Calculated properties

| formula | case | method | remark | energy barrier for the surface reaction from the adsorbed initial state [eV] |
|---|---|---|---|---|
| decomposition of surface-bound BHOC(CH3)(CHC(CH3)(O)) to adsorbed acetylacetonate and adsorbed BH on ruthenium (0001) | acac: acetylacetonate | RPBE//rev-vdW-DF2 | - | 1.43 |
| Al(CH3)3F* → Al(CH3)2F* + CH3* on Mo(321) | - | RPBE//rev-vdW-DF2 | a bond is so stretched that an adsorbate may be little more than its pieces; the barrier may be far too high, as the path may not begin at the reactant's lowest pose; the path may not begin at the reactant's pose | 0.25 |